Computed values

With DFT (r2SCAN), we obtain for Ir2Mg2Ge (P4/mbm, #127) a states at the Fermi level of 0.53 per eV per atom.
Calculations on SnZnCa2 (Amm2, #38) with DFT (r2SCAN) yield a states at the Fermi level of 0.49 per eV per atom.
Calculations on YFeNiSi2 (I-4m2) with DFT (r2SCAN) yield a states at the Fermi level of 0.55 per eV per atom.
Calculations on ZrTaO4 (P21/c) with DFT (r2SCAN) yield a states at the Fermi level of 0.49 per eV per atom.